Simulation summary

compound  system  method  remark  electric quadrupole interaction constant C_Q(⁶⁷Zn) [MHz]
low-density amorphous InGaZnO4 (5.24 g/cm³)  Zn atom (bonded to 4 O; 3.45 Å from the defect) at interstitial H (charge -1; as a hydroxyl; nearest metals Zn at 2.5 Å, Ga at 2.5 Å, In at 2.6 Å, In at 2.7 Å and Zn at 3.0 Å)  LAK on r2SCAN geometries  such values missed their lab check; a learned potential made the glass; metals trap two of the electrons, and in HSE06 such forms are almost never as stable as charge +1; includes a lasting rearrangement of the glass  10.4